Simulation summary

amorphous InGaZnO4, O atom (neighbours Zn at 1.94 Å (which has 4 O), Zn at 1.95 Å (4 O), Zn at 2.06 Å (5 O), In at 2.51 Å (6 O); 3.32 Å from the defect) at an O vacancy (charge 0; the missing O was bonded to 2 In and 2 Zn; nearest metals In at 1.7 Å, Zn at 1.8 Å, In at 2.4 Å, Ga at 3.0 Å and Zn at 3.5 Å), 1 eV broadening, energy scale calibrated to ZnO's measured peak
functional: r2SCAN with half a core hole
remark: not checked against measurements; a learned potential made the glass; includes a lasting rearrangement of the glass
peak absorption cross section at the oxygen K edge (1st peak out of 4): 0.78 Mb
peak absorption cross section at the oxygen K edge (2nd peak out of 4): 0.79 Mb
O K-edge NEXAFS cross section at the 3rd of 4 maxima: 1.15 Mb
peak absorption cross section σ_peak at the oxygen K edge (4th peak out of 4): 0.67 Mb